{"compound": "Si2H6* decomposition to SiH3SiH2* and H* on the (0001) face of ruthenium carrying 1.9 acetylacetonate groups per square nanometer", "system": "1.59 nm² cell, acac: acetylacetonate", "method": "harmonic transition-state theory on optB88-vdW//rev-vdW-DF2", "remark": "the same calculation in rev-vdW-DF2 missed its lab check on clean surfaces' barriers; an adsorbate has partly split; it may split as it lands", "200 °C forward rate constant, log10(k/s⁻¹)": 13.0, "300 °C forward rate constant, log10(k/s⁻¹)": 13.1, "400 °C forward rate constant, log10(k/s⁻¹)": 13.1}
{"compound": "reaction MoH(EtCp)2* → MoH(EtCp)* + (EtCp)* on Mo(110)", "method": "harmonic transition-state theory on r2SCAN+rVV10//rev-vdW-DF2", "remark": "the same calculation in rev-vdW-DF2 missed its lab check on barriers", "200 °C forward rate constant, log10(k/s⁻¹)": 9.3, "300 °C forward rate constant, log10(k/s⁻¹)": 10.0, "400 °C forward rate constant, log10(k/s⁻¹)": 10.4, "log10 of the site-normalized backward rate constant in s⁻¹ at unit coverages, 300 °C": 6.8}